First-principles data

aluminium nitride (AlN), aluminum-site vanadium, charge -1, spin 3/2, about C1 symmetry, nucleus: N with 3 Al at 1.83 to 1.85 Å and 1 V at 2.07 Å, 2.07 Å from the atom with the most spin
functional: HSE06 hybrid DFT
isotropic hyperfine parameter A<sub>iso</sub> of ¹⁴N: -1.88 MHz
dipolar hyperfine coupling T of ¹⁴N (A∥ = A<sub>iso</sub> + 2T): -0.53 MHz
C<sub>Q</sub>(¹⁴N): 0.29 MHz
EFG asymmetry parameter η: 0.77
net spin within the atom's Voronoi cell: 0.061 electrons
l = 0 projected spin population in the atom's PAW sphere: -0.002 electrons